compound & symmetry & system & method & ΔE_f(H⁺) for E_F at the donor level of hydrogen [eV] \\
\hline
Rb2LiAsO4 & Cmc21 & interstitial H & derived from HSE06, and from the study of a defect (r2SCAN, against HSE06's band edges) & 1.96 \\